First-principles data

[DD-r²SCAN] zinc-blende InP, Cr incorporated on the In sublattice (Cr_In), total spin moment of 2 μB in the +1 charge state and 3 μB in the 0 charge state (remark: may be a broken-symmetry spin state; such values missed their lab check): energy released on relaxing charge state +1 from the equilibrium geometry of charge state 0 to its own = 0.18 eV, S (q = +1, from the q = 0 geometry) = 11, effective vibrational quantum ħΩ at charge +1 along the generalized coordinate Q between charge states +1 and 0 = 15 meV, energy released on relaxing charge state 0 from the equilibrium geometry of charge state +1 to its own = 0.21 eV, S (q = 0, from the q = +1 geometry) = 12, effective vibrational quantum ħΩ at charge 0 along the generalized coordinate Q between charge states +1 and 0 = 16 meV
[HSE06] α-Al2O3 (#167), Zr incorporated on the Al sublattice (Zr_Al), total spin moment of 1 μB in the 0 charge state and 2 μB in the -1 charge state (remark: such values missed their lab check): energy released on relaxing charge state 0 from the equilibrium geometry of charge state -1 to its own = 1.13 eV, S (q = 0, from the q = -1 geometry) = 15, effective vibrational quantum ħΩ at charge 0 along the generalized coordinate Q between charge states 0 and -1 = 67 meV, energy released on relaxing charge state -1 from the equilibrium geometry of charge state 0 to its own = 1.14 eV, S (q = -1, from the q = 0 geometry) = 15, effective vibrational quantum ħΩ at charge -1 along the generalized coordinate Q between charge states 0 and -1 = 65 meV
[HSE06] alpha-quartz SiO2, vacancy-Zr pair (V_O–Zr_Si), μ_tot(q = +2) = 0 μB, μ_tot(q = +1) = 1 μB, q = +2 in a metastable atomic configuration (remark: one charge is never the lowest (negative U); such values missed their lab check): energy released on relaxing charge state +2 from the equilibrium geometry of charge state +1 to its own = 3.64 eV, energy released on relaxing charge state +1 from the equilibrium geometry of charge state +2 to its own = 1.54 eV
[DD-r²SCAN] wurtzite AlN (P63mc), Os on Al's site, net spin 0 μB at charge +1 and 1 μB at charge 0 (remark: such values missed their lab check): energy released on relaxing charge state +1 from the equilibrium geometry of charge state 0 to its own = 0.83 eV, S (q = +1, from the q = 0 geometry) = 14, effective vibrational quantum ħΩ at charge +1 along the generalized coordinate Q between charge states +1 and 0 = 52 meV, energy released on relaxing charge state 0 from the equilibrium geometry of charge state +1 to its own = 0.80 eV, S (q = 0, from the q = +1 geometry) = 14, effective vibrational quantum ħΩ at charge 0 along the generalized coordinate Q between charge states +1 and 0 = 50 meV
[HSE06] diamond cubic Si (#227), F-Pt pair (F_i–Pt_Si), μ_tot(q = +1) = 0 μB, μ_tot(q = 0) = 1 μB, q = 0 in a metastable atomic configuration (remark: it has rearranged away from the named sites; such values missed their lab check): energy released on relaxing charge state +1 from the equilibrium geometry of charge state 0 to its own = 0.09 eV, S (q = +1, from the q = 0 geometry) = 5.7, effective vibrational quantum ħΩ at charge +1 along the generalized coordinate Q between charge states +1 and 0 = 15 meV, energy released on relaxing charge state 0 from the equilibrium geometry of charge state +1 to its own = 0.08 eV, S (q = 0, from the q = +1 geometry) = 5.4, effective vibrational quantum ħΩ at charge 0 along the generalized coordinate Q between charge states +1 and 0 = 14 meV
[r2SCAN] wurtzite ZnO, vacancy-N pair (V_Zn–N_O), μ_tot(q = +1) = 2 μB, μ_tot(q = 0) = 1 μB, q = +1 in a metastable atomic configuration (remark: one charge is never the lowest (negative U); such values missed their lab check): energy released on relaxing charge state +1 from the equilibrium geometry of charge state 0 to its own = 0.97 eV, S (q = +1, from the q = 0 geometry) = 32, effective vibrational quantum ħΩ at charge +1 along the generalized coordinate Q between charge states +1 and 0 = 26 meV, effective vibrational quantum ħΩ at charge 0 along the generalized coordinate Q between charge states +1 and 0 = 31 meV
[DD-r²SCAN] 4H-SiC (P63mc), O on C's site next to Sc on Si's site, on the hexagonal site of C and the quasi-cubic site of Si, net spin 1 μB at charge 0 and 0 μB at charge -1 (remark: such values missed their lab check): energy released on relaxing charge state 0 from the equilibrium geometry of charge state -1 to its own = 0.66 eV, S (q = 0, from the q = -1 geometry) = 15, effective vibrational quantum ħΩ at charge 0 along the generalized coordinate Q between charge states 0 and -1 = 41 meV, energy released on relaxing charge state -1 from the equilibrium geometry of charge state 0 to its own = 0.55 eV, S (q = -1, from the q = 0 geometry) = 11, effective vibrational quantum ħΩ at charge -1 along the generalized coordinate Q between charge states 0 and -1 = 47 meV
[DD-r²SCAN] HfO2 (Pca21), C on O's site, on the O site with 4 Hf neighbours at a mean 2.18 Å, net spin 1 μB at charge +5 and 0 μB at charge +4 (remark: it has rearranged away from the named sites; one charge is never the lowest (negative U); an unsure charge correction; a lower structure may be missing; such values missed their lab check): energy released on relaxing charge state +5 from the equilibrium geometry of charge state +4 to its own = 1.64 eV, S (q = +5, from the q = +4 geometry) = 36, effective vibrational quantum ħΩ at charge +5 along the generalized coordinate Q between charge states +5 and +4 = 41 meV, energy released on relaxing charge state +4 from the equilibrium geometry of charge state +5 to its own = 1.73 eV, S (q = +4, from the q = +5 geometry) = 35, effective vibrational quantum ħΩ at charge +4 along the generalized coordinate Q between charge states +5 and +4 = 45 meV